Calculated properties

When K₃Cr₄S₈ (R3̄m, no. 166) is calculated with GGA-PBE, the magnetic moment is 0.73 μB/atom.
When Ni₃Be₄ (P4₂/mnm, no. 136) is calculated with r²SCAN, the magnetic moment is 0.00 μB/atom.